Formula	Space group	Case	experimental value	Theory	Remark	Result
ordered Mg0.5Cd0.5SnP2	I-4	-	-	DD-RSH-CAM with spin-orbit coupling	-	calculated band gap 1.73 eV
zincblende magnesium telluride	-	-	-	a photodiode's simulation (drift-diffusion, with HSE06's gap and AMSET on r²SCAN's bands)	-	photodiode bandwidth 7.14 GHz; bandwidth-efficiency product 7.14 GHz; saturation current density 279.1 A/cm²; quantum efficiency at 193 nm 100 %
spinel cobalt chromite	Fd-3m	temperature: 300, mass of: Cr, mass: 27.0	-	Boltzmann equation in r²SCAN, with Cr's mass set to 27	without scattering by spins	lattice thermal conductivity along b at 300 K by the Boltzmann equation in r2SCAN, with one element's mass changed 47.47 W/(m K); lattice thermal conductivity along c at 300 K by the Boltzmann equation in r2SCAN, with one element's mass changed 47.47 W/(m K)
LiRuO2	C2/m	gap: own, wavelength: 248, period: 100, width: 30, height: 150	-	Meep, on r²SCAN	-	wire-grid extinction ratio at 248 nm 7.8 dB; wire-grid transmittance at 248 nm 76 %
CuCrO4 (copper chromate)	Cmcm	-	-	HSE06, on the structure from r²SCAN+U, of the electrons alone, at long wavelengths	-	birefringence 0.255; refractive index 2.090
ZnGeAsP	I212121	-	-	a fit to the RPA's screening (on r²SCAN's bands)	-	inverse range of the screening 1.22 Å⁻¹
Mg2CdS3	Cmc21	temperature: 600, bands: hse06, carriers: electrons, doping: 19	-	strained cells' stresses (r²SCAN+rVV10)	-	longitudinal modulus, as AMSET was given it 86 GPa
Hf5Sn3	P63/mcm	(10-12) facet	-	r²SCAN	-	surface energy 1.60 J/m²
FeBrCl	P63mc	-	-	r²SCAN+rVV10	-	formation energy -0.92 eV per atom
Ir2S3 (iridium sesquisulfide)	Pbcn	-	-	HSE06	-	calculated band gap 1.79 eV
PbHoCuSe3	Pnma	-	-	r²SCAN+rVV10	-	formation energy -1.19 eV per atom
YSb3Te6	P21/m	-	-	r²SCAN+rVV10	-	density 6.08 g/cm³; energy above competing phases 33 meV/atom; cohesive energy 3.26 eV/atom
monoclinic bismuth(III) oxide	-	-	band gap = 2.85 eV (α, monoclinic)	r²SCAN+rVV10	-	calculated band gap 2.64 eV
Rb2Zn5As4	Cmcm	-	-	AMSET without the carriers' screening of phonons (r²SCAN's bands fitted to HSE06's, with spin-orbit coupling)	-	mobility of electrons at 600 K by AMSET 113 cm²/(V s); peak power factor with electrons at 600 K by AMSET 10.1 μW/(cm K²); Seebeck coefficient with 10¹⁹ electrons per cm³ at 600 K by AMSET -234 μV/K; peak figure of merit with electrons at 600 K for an assumed lattice 0.44; mobility of electrons at 600 K by AMSET along the second-best axis 121 cm²/(V s); rate at which polar phonons scatter electrons in the pure crystal at 600 K 70.1 per ps
As2TeS2	R-3m	-	-	HSE06 with spin-orbit coupling	-	calculated band gap 0.92 eV
Ag2CdSiSeS3	Cm	-	-	r²SCAN+rVV10	-	static dielectric constant 9.2